Relaxed structures from a DFT study of OH adsorbed on hydroxylated α-Al2O3(0001), with 5.1 terminal OH and 5.1 bridging OH per nm²

They can include metastable forms and reference structures, such as a clean host or a free molecule. Learned potentials proposed many of the starting structures, and made any amorphous part.

A slab (Al56H29O99, net moment 1 μB), relaxed in r2SCAN+rVV10 with the first 56 atoms held:
184
Lattice="12.5758 0 0 -6.2879 10.891 0 0 0 29" pbc="T T F"
H 12.078 0.426 5.001
H 7.579 1.984 5.002
H 3.086 3.545 5.004
H -1.402 5.098 5.001
H 6.686 6.653 5.001
H 2.189 8.203 5
H -2.3 9.76 5
O 7.993 1.371 5.608
O 3.509 2.935 5.607
O -0.982 4.489 5.608
O 7.103 6.043 5.608
O 2.608 7.595 5.608
O -1.886 9.149 5.608
O 6.199 10.703 5.608
H 1.772 1.181 7.071
H 9.855 2.739 7.071
H 5.361 4.297 7.069
H 0.868 5.855 7.068
H -3.622 7.409 7.069
H 4.464 8.963 7.069
H -0.028 10.52 7.068
Al 7.934 1.521 7.303
Al 3.443 3.078 7.303
Al -1.048 4.633 7.303
Al 7.036 6.189 7.303
Al 2.545 7.744 7.303
Al -1.947 9.3 7.302
Al 6.138 10.855 7.303
O 1.209 1.086 7.858
O 9.293 2.642 7.858
O 4.803 4.198 7.859
O 0.311 5.755 7.858
O -4.18 7.31 7.858
O 3.904 8.866 7.857
O -0.588 10.422 7.856
O 10.981 0.625 8.012
O 3.784 1.529 8.037
O 6.489 2.181 8.012
O -0.707 3.085 8.038
O 1.997 3.737 8.011
O 7.378 4.64 8.038
O -2.493 5.293 8.012
O 2.887 6.196 8.038
O 5.591 6.848 8.012
O -1.605 7.752 8.038
O 1.1 8.405 8.012
O 6.479 9.307 8.038
O -3.392 9.96 8.012
O 1.988 10.864 8.038
Al 5.336 1.127 8.858
Al 0.845 2.683 8.858
Al 8.929 4.239 8.858
Al 4.438 5.795 8.858
Al -0.054 7.351 8.858
Al -4.545 8.906 8.858
Al 3.539 10.462 8.858
Al 2.732 0.522 9.204
Al 10.817 2.077 9.201
Al 6.321 3.633 9.202
Al 1.837 5.188 9.206
Al -2.657 6.743 9.199
Al 5.426 8.299 9.204
Al 0.934 9.855 9.202
O 4.303 0.082 10.1
O 6.742 0.543 10.121
O 9.605 0.961 10.134
O -0.186 1.639 10.099
O 2.257 2.107 10.132
O 5.113 2.523 10.137
O 7.898 3.193 10.091
O 10.344 3.665 10.123
O 0.626 4.079 10.139
O 3.409 4.749 10.105
O 5.848 5.216 10.132
O 8.709 5.63 10.141
O -1.085 6.305 10.099
O 1.356 6.776 10.133
O 4.218 7.189 10.143
O 6.998 7.856 10.103
O -3.139 8.318 10.118
O -0.278 8.746 10.145
O 2.508 9.414 10.099
O 4.95 9.883 10.127
O -4.771 10.299 10.131
Al 12.564 0.006 10.947
Al 8.059 1.559 10.933
Al -1.827 9.339 10.95
Al 3.584 3.119 10.971
Al -0.908 4.677 10.951
Al 7.169 6.222 10.959
Al 2.68 7.786 10.958
Al 8.997 4.143 11.449
Al 5.402 1.036 11.473
Al 0.927 2.587 11.465
Al 4.51 5.694 11.472
Al 0.019 7.267 11.467
Al -4.48 8.803 11.456
Al 3.607 10.366 11.457
O -3.168 9.804 12.25
O 8.358 0.069 12.276
O 11.229 0.486 12.276
O 1.098 0.953 12.323
O 3.872 1.647 12.283
O 6.725 2.036 12.266
O 9.199 2.506 12.277
O -0.615 3.189 12.279
O 2.236 3.611 12.291
O 4.693 4.07 12.343
O 7.468 4.745 12.282
O -2.258 5.152 12.29
O 0.185 5.63 12.323
O 2.967 6.303 12.283
O 5.831 6.716 12.296
O 8.277 7.172 12.326
O -1.523 7.848 12.283
O 1.334 8.282 12.306
O 3.785 8.742 12.325
O 6.566 9.406 12.282
O -0.709 10.302 12.335
Al 2.687 0.52 13.237
Al 10.761 2.073 13.194
Al 1.757 5.185 13.221
Al -2.732 6.727 13.213
Al 5.357 8.3 13.227
Al 6.285 3.62 13.261
Al 0.847 9.891 13.271
Al 8.173 1.485 13.5
Al -1.762 9.246 13.547
Al -6.226 10.81 13.539
Al 3.66 3.015 13.582
Al -0.857 4.582 13.555
Al 7.241 6.147 13.559
Al 2.74 7.699 13.551
O 9.716 1.073 14.358
O 2.467 1.997 14.408
O -2.02 3.527 14.407
O 0.688 4.191 14.397
O 6.096 5.111 14.43
O 8.784 5.691 14.413
O 1.585 6.651 14.416
O 4.293 7.301 14.391
O -2.893 8.16 14.418
O -0.21 8.87 14.409
O 5.201 9.764 14.414
O -4.68 10.39 14.402
O -2.291 10.764 14.436
O 7.058 0.46 14.472
O -0.312 1.512 14.539
O 5.172 2.663 14.458
O 7.67 2.962 14.489
O 3.266 4.64 14.556
O -1.218 6.175 14.556
O 6.893 7.749 14.557
O 2.387 9.288 14.569
Al 8.993 4.046 14.988
Al 1.029 2.637 15.113
Al 4.634 5.748 15.11
Al 0.131 7.307 15.109
Al -4.303 8.862 15.149
Al 3.743 10.42 15.099
H 11.694 1.41 15.318
H 2.708 4.549 15.345
H -1.834 6.078 15.298
Al 6.324 1.766 15.399
H 6.351 7.643 15.356
H 1.856 9.166 15.373
H 4.505 0.342 15.718
O 5.164 0.666 16.45
H -0.692 10.737 16.726
O 0.883 2.739 16.817
O 8.936 3.877 16.766
O 4.533 5.847 16.816
O 0.071 7.468 16.815
O -4.469 8.879 16.849
O 3.647 10.57 16.803
O 7.021 2.408 16.967
H 7.915 3.056 16.989
H 9.739 3.556 17.186
H 1.26 2.072 17.39
H 5.011 5.252 17.391
H 0.537 6.867 17.395
H -3.996 8.279 17.424
H 4.097 9.959 17.386
H 6.743 2.092 17.829

A slab (Al56H29O99, net moment 1 μB), relaxed in r2SCAN+rVV10 with the first 56 atoms held:
184
Lattice="12.5758 0 0 -6.2879 10.891 0 0 0 29" pbc="T T F"
H 12.078 0.426 5.001
H 7.579 1.984 5.002
H 3.086 3.545 5.004
H -1.402 5.098 5.001
H 6.686 6.653 5.001
H 2.189 8.203 5
H -2.3 9.76 5
O 7.993 1.371 5.608
O 3.509 2.935 5.607
O -0.982 4.489 5.608
O 7.103 6.043 5.608
O 2.608 7.595 5.608
O -1.886 9.149 5.608
O 6.199 10.703 5.608
H 1.772 1.181 7.071
H 9.855 2.739 7.071
H 5.361 4.297 7.069
H 0.868 5.855 7.068
H -3.622 7.409 7.069
H 4.464 8.963 7.069
H -0.028 10.52 7.068
Al 7.934 1.521 7.303
Al 3.443 3.078 7.303
Al -1.048 4.633 7.303
Al 7.036 6.189 7.303
Al 2.545 7.744 7.303
Al -1.947 9.3 7.302
Al 6.138 10.855 7.303
O 1.209 1.086 7.858
O 9.293 2.642 7.858
O 4.803 4.198 7.859
O 0.311 5.755 7.858
O -4.18 7.31 7.858
O 3.904 8.866 7.857
O -0.588 10.422 7.856
O 10.981 0.625 8.012
O 3.784 1.529 8.037
O 6.489 2.181 8.012
O -0.707 3.085 8.038
O 1.997 3.737 8.011
O 7.378 4.64 8.038
O -2.493 5.293 8.012
O 2.887 6.196 8.038
O 5.591 6.848 8.012
O -1.605 7.752 8.038
O 1.1 8.405 8.012
O 6.479 9.307 8.038
O -3.392 9.96 8.012
O 1.988 10.864 8.038
Al 5.336 1.127 8.858
Al 0.845 2.683 8.858
Al 8.929 4.239 8.858
Al 4.438 5.795 8.858
Al -0.054 7.351 8.858
Al -4.545 8.906 8.858
Al 3.539 10.462 8.858
Al 2.734 0.526 9.202
Al 10.816 2.078 9.205
Al 6.322 3.625 9.198
Al 1.835 5.19 9.207
Al -2.654 6.745 9.203
Al 5.42 8.303 9.2
Al 0.94 9.853 9.208
O 4.305 0.076 10.098
O 6.748 0.545 10.127
O 9.609 0.968 10.139
O -0.189 1.642 10.101
O 2.253 2.104 10.124
O 5.115 2.512 10.133
O 7.901 3.193 10.097
O 10.339 3.67 10.133
O 0.62 4.078 10.142
O 3.403 4.747 10.098
O 5.841 5.205 10.104
O 8.702 5.647 10.146
O -1.087 6.306 10.105
O 1.357 6.772 10.133
O 4.216 7.19 10.133
O 7 7.864 10.092
O -3.132 8.331 10.133
O -0.273 8.742 10.143
O 2.513 9.413 10.105
O 4.948 9.889 10.125
O -4.763 10.307 10.133
Al 7.136 6.22 10.921
Al 12.556 0.013 10.953
Al 8.072 1.558 10.952
Al 3.577 3.111 10.961
Al -0.908 4.68 10.968
Al 2.686 7.78 10.971
Al -1.801 9.342 10.964
Al -4.479 8.856 11.439
Al 5.405 1.032 11.461
Al 0.915 2.601 11.467
Al 9.006 4.141 11.465
Al 4.494 5.684 11.462
Al 0.03 7.252 11.477
Al 3.62 10.359 11.471
O 5.828 6.683 12.24
O 6.563 9.447 12.241
O 8.368 0.069 12.278
O 11.22 0.5 12.293
O 1.096 0.971 12.321
O 3.87 1.631 12.276
O 6.736 2.037 12.279
O 9.18 2.516 12.33
O -0.63 3.192 12.293
O 2.234 3.6 12.28
O 4.692 4.046 12.28
O 7.461 4.736 12.261
O -2.257 5.167 12.299
O 0.201 5.626 12.34
O 2.981 6.311 12.28
O 8.3 7.211 12.295
O -1.52 7.854 12.294
O 1.35 8.273 12.293
O 3.81 8.733 12.343
O -3.152 9.829 12.293
O -0.706 10.29 12.322
Al 2.669 0.539 13.22
Al 10.748 2.078 13.246
Al 6.236 3.612 13.202
Al 5.407 8.28 13.237
Al 0.873 9.842 13.221
Al 1.805 5.177 13.278
Al -2.709 6.747 13.256
Al 8.145 1.457 13.55
Al 7.203 6.089 13.53
Al -6.223 10.826 13.544
Al 3.653 3.058 13.567
Al -0.832 4.582 13.569
Al 2.804 7.678 13.583
Al -1.742 9.256 13.564
O 6.936 7.75 14.219
O 6.994 0.407 14.407
O 9.692 1.06 14.391
O 2.507 1.985 14.422
O 5.206 2.6 14.374
O -2.011 3.555 14.446
O 0.699 4.183 14.409
O 3.304 4.657 14.435
O 6.081 5.039 14.402
O 8.772 5.745 14.36
O 1.61 6.665 14.418
O 4.357 7.29 14.438
O -2.893 8.216 14.445
O -0.192 8.849 14.393
O 5.227 9.763 14.415
O -4.673 10.409 14.398
O -0.31 1.53 14.545
O 7.771 3.046 14.54
O -2.11 10.853 14.545
O -1.216 6.19 14.562
O 2.408 9.286 14.566
Al -4.436 8.793 15.025
Al 5.545 1.06 15.113
Al 1.065 2.642 15.139
Al 9.087 4.197 15.095
Al 0.162 7.302 15.119
Al 3.77 10.405 15.12
H 7.184 2.973 15.31
H 2.951 4.602 15.349
Al 4.806 5.834 15.338
H -2.701 10.774 15.309
H -0.801 1.396 15.373
H -1.736 6.081 15.375
H 1.865 9.18 15.363
O 6.232 6.422 16.646
O 3.823 5.321 16.692
H 6.935 5.752 16.726
H 6.722 7.294 16.702
O -4.803 8.561 16.707
O 5.465 1.137 16.817
O 0.817 2.54 16.821
O 8.741 4.452 16.762
O 0.049 7.379 16.822
O 3.683 10.509 16.82
H 5.95 0.531 17.376
H 0.549 6.777 17.373
H -4.129 8.441 17.376
H 4.215 9.973 17.405
H 1.503 2.391 17.468
H 8.991 3.863 17.474
H 4.128 5.453 17.587

A slab (Al56H29O99, net moment 1 μB), relaxed in r2SCAN+rVV10 with the first 56 atoms held:
184
Lattice="12.5758 0 0 -6.2879 10.891 0 0 0 29" pbc="T T F"
H 12.078 0.426 5.001
H 7.579 1.984 5.002
H 3.086 3.545 5.004
H -1.402 5.098 5.001
H 6.686 6.653 5.001
H 2.189 8.203 5
H -2.3 9.76 5
O 7.993 1.371 5.608
O 3.509 2.935 5.607
O -0.982 4.489 5.608
O 7.103 6.043 5.608
O 2.608 7.595 5.608
O -1.886 9.149 5.608
O 6.199 10.703 5.608
H 1.772 1.181 7.071
H 9.855 2.739 7.071
H 5.361 4.297 7.069
H 0.868 5.855 7.068
H -3.622 7.409 7.069
H 4.464 8.963 7.069
H -0.028 10.52 7.068
Al 7.934 1.521 7.303
Al 3.443 3.078 7.303
Al -1.048 4.633 7.303
Al 7.036 6.189 7.303
Al 2.545 7.744 7.303
Al -1.947 9.3 7.302
Al 6.138 10.855 7.303
O 1.209 1.086 7.858
O 9.293 2.642 7.858
O 4.803 4.198 7.859
O 0.311 5.755 7.858
O -4.18 7.31 7.858
O 3.904 8.866 7.857
O -0.588 10.422 7.856
O 10.981 0.625 8.012
O 3.784 1.529 8.037
O 6.489 2.181 8.012
O -0.707 3.085 8.038
O 1.997 3.737 8.011
O 7.378 4.64 8.038
O -2.493 5.293 8.012
O 2.887 6.196 8.038
O 5.591 6.848 8.012
O -1.605 7.752 8.038
O 1.1 8.405 8.012
O 6.479 9.307 8.038
O -3.392 9.96 8.012
O 1.988 10.864 8.038
Al 5.336 1.127 8.858
Al 0.845 2.683 8.858
Al 8.929 4.239 8.858
Al 4.438 5.795 8.858
Al -0.054 7.351 8.858
Al -4.545 8.906 8.858
Al 3.539 10.462 8.858
Al 2.73 0.523 9.204
Al 10.814 2.078 9.207
Al 6.323 3.633 9.204
Al 1.833 5.189 9.206
Al -2.656 6.743 9.209
Al 5.425 8.3 9.203
Al 0.934 9.857 9.207
O 4.302 0.08 10.099
O 6.744 0.549 10.129
O 9.601 0.965 10.137
O -0.191 1.639 10.093
O 2.253 2.106 10.122
O 5.112 2.515 10.134
O 7.897 3.192 10.098
O 10.339 3.663 10.13
O 0.622 4.079 10.137
O 3.401 4.75 10.095
O 5.847 5.221 10.119
O 8.709 5.634 10.137
O -1.083 6.301 10.106
O 1.353 6.773 10.13
O 4.215 7.191 10.136
O 6.998 7.86 10.097
O -3.135 8.327 10.128
O -0.275 8.745 10.139
O 2.505 9.416 10.1
O 4.947 9.884 10.123
O -4.769 10.296 10.135
Al 7.168 6.227 10.949
Al 12.556 0.008 10.95
Al 8.067 1.564 10.958
Al 3.577 3.117 10.959
Al -0.908 4.671 10.969
Al 2.678 7.781 10.956
Al -1.81 9.338 10.95
Al 5.395 1.037 11.463
Al 0.908 2.587 11.465
Al 9.003 4.14 11.466
Al 4.496 5.7 11.46
Al 0.021 7.237 11.479
Al -4.481 8.813 11.459
Al 3.601 10.372 11.461
O 8.349 0.075 12.284
O 11.208 0.485 12.274
O 1.087 0.944 12.283
O 3.859 1.637 12.286
O 6.723 2.046 12.288
O 9.173 2.511 12.325
O -0.628 3.196 12.273
O 2.218 3.588 12.288
O 4.694 4.055 12.265
O 7.461 4.745 12.268
O -2.257 5.165 12.29
O 2.962 6.315 12.272
O 5.824 6.717 12.283
O 8.268 7.185 12.317
O -1.524 7.853 12.281
O 1.329 8.276 12.296
O 3.777 8.746 12.317
O 6.559 9.409 12.28
O -3.156 9.826 12.284
O -0.715 10.298 12.323
O 0.206 5.618 12.356
Al 2.642 0.534 13.198
Al 6.236 3.637 13.195
Al -2.739 6.742 13.217
Al 5.347 8.307 13.214
Al 0.853 9.86 13.233
Al 10.762 2.068 13.255
Al 1.81 5.16 13.334
Al 7.227 6.141 13.545
Al 2.734 7.705 13.546
Al -1.76 9.258 13.543
Al -6.247 10.835 13.547
Al 8.13 1.478 13.554
Al 3.621 3.083 13.57
Al -0.844 4.58 13.561
O 6.964 0.435 14.42
O 9.666 1.065 14.394
O -0.323 1.541 14.434
O 2.437 1.983 14.403
O 5.18 2.633 14.376
O -2.028 3.548 14.4
O 0.662 4.162 14.45
O 3.264 4.643 14.434
O 6.075 5.088 14.387
O 8.774 5.744 14.385
O 1.573 6.677 14.43
O 4.288 7.293 14.375
O -2.913 8.206 14.402
O -0.219 8.86 14.393
O 5.182 9.765 14.414
O -4.691 10.402 14.37
O 2.368 9.304 14.544
O 7.754 3.074 14.553
O -1.228 6.186 14.569
O 6.855 7.736 14.554
O -2.136 10.86 14.551
Al 4.555 5.676 15.039
Al 5.507 1.086 15.109
Al 9.107 4.192 15.116
Al 0.119 7.314 15.135
Al -4.364 8.852 15.117
Al 3.737 10.417 15.133
H -0.709 1.442 15.334
Al 1.079 2.678 15.342
H 7.178 2.99 15.33
H 6.283 7.611 15.329
H -2.69 10.749 15.341
H -1.78 6.073 15.36
H 1.869 9.176 15.368
H 2.753 4.23 15.968
O 2.256 3.625 16.583
O 0.195 2.006 16.702
O 5.326 1.252 16.801
O 9.023 4.318 16.815
O 4.548 5.732 16.763
O 0.016 7.418 16.832
O -4.415 8.964 16.815
O 3.503 10.371 16.819
H 2.93 3.111 17.046
H 5.267 5.37 17.282
H 5.709 0.653 17.441
H 9.44 3.68 17.393
H 0.539 6.883 17.426
H -3.935 8.374 17.395
H 4.146 10.047 17.447
H 0.33 2.291 17.604

A slab (Al56H29O99, net moment 1 μB), relaxed in r2SCAN+rVV10 with the first 56 atoms held:
184
Lattice="12.5758 0 0 -6.2879 10.891 0 0 0 29" pbc="T T F"
H 12.078 0.426 5.001
H 7.579 1.984 5.002
H 3.086 3.545 5.004
H -1.402 5.098 5.001
H 6.686 6.653 5.001
H 2.189 8.203 5
H -2.3 9.76 5
O 7.993 1.371 5.608
O 3.509 2.935 5.607
O -0.982 4.489 5.608
O 7.103 6.043 5.608
O 2.608 7.595 5.608
O -1.886 9.149 5.608
O 6.199 10.703 5.608
H 1.772 1.181 7.071
H 9.855 2.739 7.071
H 5.361 4.297 7.069
H 0.868 5.855 7.068
H -3.622 7.409 7.069
H 4.464 8.963 7.069
H -0.028 10.52 7.068
Al 7.934 1.521 7.303
Al 3.443 3.078 7.303
Al -1.048 4.633 7.303
Al 7.036 6.189 7.303
Al 2.545 7.744 7.303
Al -1.947 9.3 7.302
Al 6.138 10.855 7.303
O 1.209 1.086 7.858
O 9.293 2.642 7.858
O 4.803 4.198 7.859
O 0.311 5.755 7.858
O -4.18 7.31 7.858
O 3.904 8.866 7.857
O -0.588 10.422 7.856
O 10.981 0.625 8.012
O 3.784 1.529 8.037
O 6.489 2.181 8.012
O -0.707 3.085 8.038
O 1.997 3.737 8.011
O 7.378 4.64 8.038
O -2.493 5.293 8.012
O 2.887 6.196 8.038
O 5.591 6.848 8.012
O -1.605 7.752 8.038
O 1.1 8.405 8.012
O 6.479 9.307 8.038
O -3.392 9.96 8.012
O 1.988 10.864 8.038
Al 5.336 1.127 8.858
Al 0.845 2.683 8.858
Al 8.929 4.239 8.858
Al 4.438 5.795 8.858
Al -0.054 7.351 8.858
Al -4.545 8.906 8.858
Al 3.539 10.462 8.858
Al 2.732 0.521 9.207
Al 10.818 2.075 9.209
Al 6.324 3.632 9.202
Al 1.832 5.189 9.206
Al -2.659 6.746 9.204
Al 5.424 8.302 9.208
Al 0.933 9.856 9.204
O 4.3 0.082 10.095
O 6.745 0.553 10.118
O 9.607 0.966 10.137
O -0.184 1.634 10.106
O 2.252 2.106 10.13
O 5.113 2.523 10.136
O 7.896 3.193 10.097
O 10.339 3.66 10.128
O 0.624 4.077 10.139
O 3.403 4.748 10.1
O 5.846 5.216 10.123
O 8.706 5.629 10.135
O -1.088 6.303 10.099
O 1.354 6.773 10.13
O 4.211 7.189 10.137
O 6.995 7.862 10.093
O -3.136 8.329 10.123
O -0.277 8.739 10.134
O 2.507 9.416 10.098
O 4.95 9.886 10.13
O -4.767 10.302 10.138
Al 8.066 1.559 10.949
Al 12.566 0.003 10.968
Al 3.577 3.114 10.956
Al -0.911 4.671 10.95
Al 7.167 6.231 10.95
Al 2.677 7.787 10.958
Al -1.813 9.341 10.96
Al 5.395 1.032 11.46
Al 0.919 2.57 11.479
Al 8.993 4.146 11.459
Al 4.499 5.704 11.461
Al 0.006 7.26 11.463
Al -4.482 8.81 11.465
Al 3.613 10.363 11.466
O 8.359 0.078 12.268
O 11.218 0.497 12.289
O 3.86 1.648 12.272
O 6.722 2.049 12.283
O 9.167 2.517 12.317
O -0.625 3.186 12.281
O 2.227 3.608 12.296
O 4.675 4.078 12.317
O 7.457 4.742 12.28
O -2.258 5.159 12.284
O 0.183 5.631 12.323
O 2.959 6.299 12.284
O 5.818 6.709 12.274
O 8.274 7.167 12.283
O -1.53 7.86 12.286
O 1.334 8.27 12.289
O 3.784 8.734 12.325
O 6.558 9.419 12.272
O -3.171 9.812 12.287
O -0.696 10.278 12.265
O 1.104 0.951 12.355
Al 10.735 2.075 13.216
Al 6.245 3.64 13.214
Al 1.751 5.193 13.233
Al -2.747 6.758 13.198
Al 0.847 9.861 13.196
Al 2.708 0.492 13.332
Al 5.373 8.292 13.255
Al 8.125 1.474 13.545
Al 3.632 3.038 13.546
Al -0.862 4.591 13.543
Al 7.228 6.168 13.547
Al 2.741 7.702 13.554
Al -1.768 9.307 13.571
Al -6.234 10.803 13.56
O 6.973 0.42 14.387
O 9.673 1.077 14.385
O 2.471 2.009 14.43
O 5.186 2.625 14.375
O -2.015 3.539 14.402
O 0.679 4.192 14.394
O 6.081 5.098 14.414
O 8.783 5.734 14.37
O 1.575 6.658 14.42
O 4.277 7.289 14.395
O 6.863 7.765 14.434
O -2.953 8.207 14.404
O -0.209 8.856 14.377
O 5.158 9.772 14.4
O -4.727 10.385 14.448
O -2.125 10.867 14.434
O 3.267 4.636 14.544
O -0.33 1.518 14.568
O 7.754 3.069 14.555
O -1.238 6.192 14.551
O 2.364 9.298 14.554
Al 5.454 1.009 15.04
Al 1.017 2.646 15.135
Al 9.11 4.184 15.118
Al 4.636 5.75 15.133
Al 0.118 7.309 15.109
Al 3.718 10.416 15.116
H 7.182 2.942 15.331
H -1.792 6.082 15.342
H 6.479 7.666 15.335
Al -4.31 8.903 15.343
H 1.788 9.213 15.331
H 11.693 1.405 15.359
H 2.768 4.51 15.369
H -2.642 10.457 15.958
O -3.14 9.859 16.58
O 7.382 8.228 16.702
O 5.45 1.069 16.764
O 0.913 2.747 16.832
O 9.061 4.3 16.815
O 4.403 5.705 16.82
O -0.062 7.472 16.802
O 3.635 10.543 16.815
H -2.465 9.354 17.052
H 6.169 0.708 17.282
H 1.434 2.205 17.423
H 9.54 3.71 17.396
H 5.043 5.371 17.445
H 0.321 6.871 17.441
H 4.054 9.905 17.393
H 7.516 8.513 17.604

A slab (Al56H28O98), relaxed in r2SCAN+rVV10 with the first 56 atoms held:
182
Lattice="12.5758 0 0 -6.2879 10.891 0 0 0 29" pbc="T T F"
H 12.078 0.426 5.001
H 7.579 1.984 5.002
H 3.086 3.545 5.004
H -1.402 5.098 5.001
H 6.686 6.653 5.001
H 2.189 8.203 5
H -2.3 9.76 5
O 7.993 1.371 5.608
O 3.509 2.935 5.607
O -0.982 4.489 5.608
O 7.103 6.043 5.608
O 2.608 7.595 5.608
O -1.886 9.149 5.608
O 6.199 10.703 5.608
H 1.772 1.181 7.071
H 9.855 2.739 7.071
H 5.361 4.297 7.069
H 0.868 5.855 7.068
H -3.622 7.409 7.069
H 4.464 8.963 7.069
H -0.028 10.52 7.068
Al 7.934 1.521 7.303
Al 3.443 3.078 7.303
Al -1.048 4.633 7.303
Al 7.036 6.189 7.303
Al 2.545 7.744 7.303
Al -1.947 9.3 7.302
Al 6.138 10.855 7.303
O 1.209 1.086 7.858
O 9.293 2.642 7.858
O 4.803 4.198 7.859
O 0.311 5.755 7.858
O -4.18 7.31 7.858
O 3.904 8.866 7.857
O -0.588 10.422 7.856
O 10.981 0.625 8.012
O 3.784 1.529 8.037
O 6.489 2.181 8.012
O -0.707 3.085 8.038
O 1.997 3.737 8.011
O 7.378 4.64 8.038
O -2.493 5.293 8.012
O 2.887 6.196 8.038
O 5.591 6.848 8.012
O -1.605 7.752 8.038
O 1.1 8.405 8.012
O 6.479 9.307 8.038
O -3.392 9.96 8.012
O 1.988 10.864 8.038
Al 5.336 1.127 8.858
Al 0.845 2.683 8.858
Al 8.929 4.239 8.858
Al 4.438 5.795 8.858
Al -0.054 7.351 8.858
Al -4.545 8.906 8.858
Al 3.539 10.462 8.858
Al 2.73 0.522 9.205
Al 10.819 2.073 9.206
Al 6.326 3.631 9.198
Al 1.835 5.189 9.204
Al -2.662 6.747 9.198
Al 5.425 8.301 9.202
Al 0.936 9.856 9.202
O 4.3 0.085 10.104
O 6.743 0.542 10.126
O 9.61 0.962 10.14
O -0.182 1.638 10.109
O 2.257 2.113 10.146
O 5.116 2.519 10.146
O 7.901 3.183 10.091
O 10.344 3.657 10.13
O 3.402 4.744 10.109
O 5.841 5.205 10.113
O 8.711 5.624 10.123
O -1.089 6.308 10.098
O 1.355 6.775 10.132
O 4.209 7.187 10.13
O 6.997 7.861 10.089
O -3.133 8.337 10.12
O -0.279 8.745 10.145
O 2.506 9.415 10.1
O 4.947 9.885 10.129
O -4.764 10.308 10.138
O 0.627 4.078 10.151
Al 8.071 1.553 10.945
Al 7.167 6.222 10.935
Al 12.562 -0.001 10.966
Al 3.586 3.113 10.98
Al -0.919 4.676 10.953
Al 2.686 7.791 10.953
Al -1.822 9.346 10.96
Al 5.397 1.03 11.464
Al 0.919 2.59 11.475
Al 9.001 4.139 11.453
Al 4.503 5.696 11.451
Al 0.004 7.272 11.45
Al -4.484 8.809 11.458
Al 3.622 10.357 11.475
O 7.467 4.733 12.249
O 5.806 6.686 12.248
O 8.304 7.155 12.24
O 8.361 0.064 12.277
O 11.224 0.502 12.295
O 3.867 1.642 12.298
O 6.734 2.032 12.274
O 9.179 2.511 12.32
O -0.616 3.192 12.299
O 2.245 3.625 12.332
O 4.679 4.071 12.337
O -2.251 5.148 12.288
O 0.167 5.64 12.31
O 2.966 6.295 12.282
O -1.533 7.857 12.285
O 1.332 8.269 12.291
O 3.795 8.729 12.334
O 6.565 9.441 12.261
O -3.165 9.825 12.298
O -0.722 10.291 12.324
O 1.1 0.972 12.353
Al 2.663 0.519 13.245
Al 10.745 2.074 13.227
Al 6.275 3.613 13.185
Al 1.721 5.22 13.162
Al -2.746 6.746 13.196
Al 0.846 9.85 13.217
Al 5.415 8.278 13.289
Al 8.143 1.453 13.541
Al 7.246 6.171 13.512
Al 2.743 7.707 13.544
Al 3.672 3.058 13.611
Al -0.855 4.586 13.563
Al -1.78 9.237 13.57
Al -6.222 10.807 13.571
O 6.803 7.685 14.334
O 6.985 0.409 14.407
O 9.688 1.07 14.391
O 2.512 1.991 14.444
O 5.228 2.602 14.384
O -1.996 3.54 14.444
O 0.732 4.21 14.384
O 6.149 5.032 14.373
O 8.797 5.732 14.355
O 1.594 6.632 14.398
O 4.24 7.327 14.433
O -2.947 8.199 14.436
O -0.213 8.842 14.39
O 5.188 9.782 14.421
O -4.684 10.374 14.446
O 7.779 3.041 14.519
O -0.297 1.532 14.574
O -1.216 6.187 14.557
O 2.363 9.296 14.557
O -2.122 10.843 14.551
O 3.476 4.654 14.814
Al -4.545 8.693 15.04
Al 5.535 1.052 15.116
Al 1.06 2.662 15.125
Al 9.095 4.187 15.091
Al 4.838 5.867 15.071
Al 0.146 7.294 15.109
Al 3.734 10.408 15.113
H 7.207 2.951 15.297
H -1.825 6.132 15.311
H 1.809 9.205 15.349
H -2.723 10.723 15.302
H 11.717 1.426 15.359
H 2.705 4.724 15.395
H 6.287 7.161 16.647
O 5.687 6.338 16.703
O 7.578 8.337 16.706
O 5.454 1.143 16.821
O 0.969 2.819 16.826
O 8.797 4.319 16.779
O 0.108 7.431 16.811
O 3.624 10.512 16.817
H 6.31 5.646 16.983
H 5.942 0.541 17.382
H 1.424 2.23 17.425
H 9.141 3.697 17.419
H 0.42 6.748 17.403
H 4.12 9.936 17.396
H -4.456 8.455 17.485
